DFT results

r²SCAN predicts that ZrMnCuSi2 (I-4m2) has a 4d-projected electron count per Zr site in the occupied bands of 3.2, a DOS-weighted average of E − EF over occupied Zr 4d states of -2.55 eV, a 3d-projected electron count per Mn site in the occupied bands of 5.9, a DOS-weighted average of E − EF over occupied Mn 3d states of -2.53 eV, a 3d-projected electron count per Cu site in the occupied bands of 9.7 and a DOS-weighted average of E − EF over occupied Cu 3d states of -4.02 eV.
r²SCAN predicts that In3MoHf4 (P4/mmm, tetragonal) has a 5d-projected electron count per Hf site in the occupied bands of 3.0, a DOS-weighted average of E − EF over occupied Hf 5d states of -2.05 eV, a 4d-projected electron count per Mo site in the occupied bands of 5.4, a DOS-weighted average of E − EF over occupied Mo 4d states of -1.93 eV, a 5s-projected electron count per In site in the occupied bands of 1.1 and a DOS-weighted average of E − EF over occupied In 5s states of -6.44 eV.
r2SCAN+rVV10 predicts that Na3Ba2SrAs2P (Amm2) has a 5p-projected electron count per Ba site in the occupied bands of 6.0, a DOS-weighted average of E − E_VBM over occupied Ba 5p states of -13.20 eV, a 4s-projected electron count per As site in the occupied bands of 1.8, a DOS-weighted average of E − E_VBM over occupied As 4s states of -9.00 eV, a 4p-projected electron count per As site in the occupied bands of 4.9 and a DOS-weighted average of E − E_VBM over occupied As 4p states of -0.99 eV.
r²SCAN predicts that MnRh4Al3 (Pmmm) has a 3d-projected electron count per Mn site in the occupied bands of 5.5, a DOS-weighted average of E − EF over occupied Mn 3d states of -2.93 eV, a 4d-projected electron count per Rh site in the occupied bands of 8.5, a DOS-weighted average of E − EF over occupied Rh 4d states of -3.07 eV, a 3p-projected electron count per Al site in the occupied bands of 2.1 and a DOS-weighted average of E − EF over occupied Al 3p states of -4.30 eV.
r²SCAN gives HoNaP4O12 (P2_1/c, monoclinic) a 5d-projected electron count per Ho site in the occupied bands of 1.1, a DOS-weighted average of E − E_VBM over occupied Ho 5d states of -3.54 eV, a 3p-projected electron count per P site in the occupied bands of 1.1, a DOS-weighted average of E − E_VBM over occupied P 3p states of -5.57 eV, a 2p-projected electron count per O site in the occupied bands of 5.0 and a DOS-weighted average of E − E_VBM over occupied O 2p states of -2.72 eV.
r2SCAN+rVV10 gives C10H10ClN3O2S (Cc, monoclinic) a 2p-projected electron count per C site in the occupied bands of 2.8, a DOS-weighted average of E − E_VBM over occupied C 2p states of -4.49 eV, a 1s-projected electron count per H site in the occupied bands of 0.6, a DOS-weighted average of E − E_VBM over occupied H 1s states of -5.45 eV, a 2p-projected electron count per O site in the occupied bands of 4.8 and a DOS-weighted average of E − E_VBM over occupied O 2p states of -3.28 eV.
r2SCAN+U gives V3O5F3 (Cc, monoclinic) a 3d-projected electron count per V site in the occupied bands of 2.9, a DOS-weighted average of E − E_VBM over occupied V 3d states of -4.17 eV, a 2p-projected electron count per O site in the occupied bands of 4.7, a DOS-weighted average of E − E_VBM over occupied O 2p states of -3.85 eV, a 2p-projected electron count per F site in the occupied bands of 5.6 and a DOS-weighted average of E − E_VBM over occupied F 2p states of -5.13 eV.
r2SCAN+U gives URbCl5 (C2/c, monoclinic) a 4p-projected electron count per Rb site in the occupied bands of 6.0, a DOS-weighted average of E − E_VBM over occupied Rb 4p states of -9.52 eV, a 6d-projected electron count per U site in the occupied bands of 2.1, a 5f-projected electron count per U site in the occupied bands of 2.8, a DOS-weighted average of E − E_VBM over occupied U 5f states of -0.66 eV and a 3p-projected electron count per Cl site in the occupied bands of 5.4.
r²SCAN gives Rh2Y2Ge (C2/c, monoclinic) a 4d-projected electron count per Y site in the occupied bands of 1.9, a DOS-weighted average of E − EF over occupied Y 4d states of -2.50 eV, a 4d-projected electron count per Rh site in the occupied bands of 8.4, a DOS-weighted average of E − EF over occupied Rh 4d states of -2.64 eV, a 4s-projected electron count per Ge site in the occupied bands of 1.4 and a DOS-weighted average of E − EF over occupied Ge 4s states of -9.30 eV.
r²SCAN predicts that Fe3NiAl4 (P4/mmm) has a 3d-projected electron count per Fe site in the occupied bands of 6.8, a DOS-weighted average of E − EF over occupied Fe 3d states of -2.87 eV, a 3d-projected electron count per Ni site in the occupied bands of 9.0, a DOS-weighted average of E − EF over occupied Ni 3d states of -2.56 eV, a 3p-projected electron count per Al site in the occupied bands of 2.5 and a DOS-weighted average of E − EF over occupied Al 3p states of -4.38 eV.
r²SCAN predicts that Ni2Zn (Pnma) has a 3d-projected electron count per Ni site in the occupied bands of 9.0, a DOS-weighted average of E − EF over occupied Ni 3d states of -1.73 eV, a 3d-projected electron count per Zn site in the occupied bands of 10 and a DOS-weighted average of E − EF over occupied Zn 3d states of -7.35 eV.
r²SCAN predicts that MoSi2 (Pnma, orthorhombic) has a 4d-projected electron count per Mo site in the occupied bands of 5.6, a DOS-weighted average of E − EF over occupied Mo 4d states of -2.82 eV, a 3p-projected electron count per Si site in the occupied bands of 2.6 and a DOS-weighted average of E − EF over occupied Si 3p states of -4.35 eV.
r²SCAN predicts that Ti4AuN2S (P-6m2, hexagonal) has a 3p-projected electron count per S site in the occupied bands of 4.6 and a DOS-weighted average of E − EF over occupied S 3p states of -5.59 eV.
r²SCAN predicts that AgCo2La4 (Cmcm, orthorhombic) has a 5d-projected electron count per La site in the occupied bands of 2.3, a DOS-weighted average of E − EF over occupied La 5d states of -1.71 eV, a 4f-projected electron count per La site in the occupied bands of 0.2, a DOS-weighted average of E − EF over occupied La 4f states of -1.44 eV, a 3d-projected electron count per Co site in the occupied bands of 7.9 and a DOS-weighted average of E − EF over occupied Co 3d states of -1.77 eV.
r²SCAN predicts that Sn4Co (Fdd2, orthorhombic) has a 3d-projected electron count per Co site in the occupied bands of 8.1, a DOS-weighted average of E − EF over occupied Co 3d states of -1.45 eV, a 5s-projected electron count per Sn site in the occupied bands of 1.6, a DOS-weighted average of E − EF over occupied Sn 5s states of -6.88 eV, a 5p-projected electron count per Sn site in the occupied bands of 2.4 and a DOS-weighted average of E − EF over occupied Sn 5p states of -3.00 eV.
r²SCAN predicts that Zn4Ag4Sr3 (Immm, orthorhombic) has a 4d-projected electron count per Ag site in the occupied bands of 9.9, a DOS-weighted average of E − EF over occupied Ag 4d states of -5.16 eV, a 3d-projected electron count per Zn site in the occupied bands of 10 and a DOS-weighted average of E − EF over occupied Zn 3d states of -7.49 eV.